Simulation summary

the loss of H⁺ from [Ru(C$_{2}$H$_{6}$O$_{7}$P$_{2}$)(H$_{2}$O)$_{4}$]⁺ to give [Ru(C$_{2}$H$_{5}$O$_{7}$P$_{2}$)(H$_{2}$O)$_{4}$] in water (ligand, in any protonation state: 1-hydroxyethane-1,1-diphosphonate) was studied in PBE0-D3(BJ)/SMD//B3LYP-D4 with 12 explicit outer waters (remark: the same calculation in ωB97M-V/SMD missed its lab check; the method's mean absolute error on like measurements is 2.2 log units), where its ionisation constant pKa at 25 °C equals -1.1.

the [1$\bar{2}$10]-tilt symmetric grain boundary on (10$\bar{1}$4) in hcp-Ti was studied in PBEsol + Landauer transport (remark: the same calculation in r2SCAN missed its lab check; its magnetic state is unsure), where its specific resistance equals 2.24 fΩ m², its average reflection probability R equals 61.1 % and its ballistic Landauer conductance per unit area equals 0.2732 ×10¹⁵ S/m².

Within ωB97M-V/SMD//B3LYP-D4 with no outer waters, the aqueous conversion of [SiO(OH)3]⁻ (tetrahedral, singlet) to [Si(OH)5]⁻ (trigonal bipyramidal, singlet) (water gained or lost referenced to the liquid) (remark: not checked against measurements) is found to have a standard Gibbs free energy change at 25 °C of 16.2 kJ mol⁻¹.

Si on Zn's site next to Sn on Zn's site in wurtzite ZnO in P63mc (charge +2, atom: Sn with 4 O at 2.10 to 2.58 Å, part of the defect) was studied in r2SCAN, where its ground-state Bader charge of Sn equals 1.47 e.

Within HSE06, interstitial H near the interface of amorphous Al2O3 on amorphous InGa3Zn2O8 (2.4 Å into the amorphous Al2O3 from interface 2, bonded to 1 O at charge +1, bonded to 2 Al at charge -1) (remark: one site in one model; a metastable level; this method missed its lab check) is found to have a defect level (0/-1) above E$_{V}$ of a-InGa$_{3}$Zn$_{2}$O$_{8}$ of 2.32 eV, a (0/-1) charge transition level below the CBM of amorphous InGa$_{3}$Zn$_{2}$O$_{8}$ of 0.54 eV, a defect level (0/-1) above E$_{V}$ of a-Al$_{2}$O$_{3}$ of 1.98 eV and a (0/-1) charge transition level below the CBM of amorphous Al$_{2}$O$_{3}$ of 3.45 eV.

Within LAK on r2SCAN geometries, an O atom (bonded to 2 Ga and 2 Zn; 2.93 Å from the defect) at interstitial H (charge +1; as a hydroxyl; nearest metals Ga at 2.4 Å, Ga at 2.7 Å, In at 2.7 Å, Zn at 2.8 Å and Ga at 2.9 Å) in amorphous In-Ga-Zn oxide (In:Ga:Zn = 2:3:1) (remark: such values missed their lab check; a learned potential made the glass) is found to have a nuclear quadrupole coupling constant C_Q of ¹⁷O of -1.84 MHz.

Within PBE0-D3(BJ) on r2SCAN+rVV10 geometries, the reaction Ge-O + H2O → Ge-OH + H-O of one molecule with one Ge-O bond in glassy GeO$_{2}$ (site-averaged over 3 representative bonds) (remark: barely checked against measurements; a learned potential made the glass; probably about 0.2 eV too low, to judge by coupled cluster on molecules; at some sites the attacked bond doesn't fully break) is found to have a ΔE‡ (relative to the separated gas molecule and glass) of 0.96 eV.

A Si atom (in C3H9Si; bonded to 3 C, and to N of the surface) of the adsorbed product of the step N-H* + SiMe3(NMe2) → N-SiMe3* + HNMe2 on NH/TiN(111) (1 ML, bulk-continuation N sites) (adsorbed at an areal density of 1.08/nm²) was studied in r2SCAN ΔSCF on r2SCAN+rVV10 geometries (remark: not checked against measurements; an idealized termination; the product may have lower forms), where its initial-state part of the Si 2p3/2 shift (relative to Si bonded to N and 3 C in gaseous SiMe3(NMe2), after adding the adsorbate-free surface's work function) equals -0.52 eV.

Bis(cyclopentadienyl)dihydridomolybdenum adsorbed on a full inhibitor layer of acetylacetone (enol) (bound by Hacac + NH2* → C5H7O2* + NH3; 3.4 per nm²), less one molecule per cell, on NH$_{2}$/NH-terminated amorphous Si$_{3}$N$_{4}$ (4.3 NH$_{2}$/nm², 4.3 NH/nm²) (1.16 nm² slab cell, gas phase at 10 Pa) was studied in transition-state theory on r2SCAN+rVV10 (remark: not checked against measurements; one patch of a glass that a learned potential made; the slab has a lower form; with estimated vibrations), where its log₁₀ of the equilibrium fractional surface coverage of the undissociated molecule at 250 °C, reactions excluded equals -6.8.

Within rev-vdW-DF2, Ru(CH$_{2}$C(CH)CH$_{2}$)(CO)$_{3}$(ads) → Ru(CO)$_{3}$(ads) + CH$_{2}$C(CH)CH$_{2}$(ads) on Ru(0001) (remark: this method missed its lab check; a ligand is bound by another atom than usual; only an estimate, as no saddle converged) is found to have a reaction barrier measured from the adsorbed reactant of 0.51 eV.

The reaction [C4H9S]* + Ti(NMe2)4 → NMe2* + [C4H9S]Ti(NMe2)3 (Ti(NMe2)4 = tetrakis(dimethylamido)titanium) at a full inhibitor layer of butanethiol (bound by BuSH + OH* → C4H9S* + H2O; 2.7 per nm²) on amorphous TiO$_{2}$ film surface with an areal OH density of 4.1/nm² (1.46 nm² slab cell, gas phase at 10 Pa) was studied in transition-state theory on rev-vdW-DF2//r2SCAN+rVV10 (remark: not checked against measurements; in the adsorbed product the ligand only bridges to the surface; one patch of a glass that a learned potential made; with estimated vibrations), where its E$_{a}$,des of the gaseous product at 250 °C (Arrhenius) equals 1.27 eV and its log10 k$_{des}$ (k$_{des}$ in s⁻¹) for the gaseous product at 250 °C equals 11.6.

Within HSE06, hydrogen in an interstitial position complexed with a tin substitutional in elemental silicon (charge 0, spin 1/2, about C3v symmetry, nucleus: Si with 3 Si at 2.34 to 2.35 Å and 1 Sn at 2.55 Å, 2.55 Å from the atom with the most spin, mean of 3 alike) (remark: this charge is never the stable one; sensitive to the k-mesh; the isotropic part lacks core polarization) is found to have an isotropic ²⁹Si hyperfine parameter A$_{iso}$ of -4.38 MHz and an axial spin-dipolar term b of the ²⁹Si A-tensor (A∥ = a$_{iso}$ + 2b) of -3.88 MHz.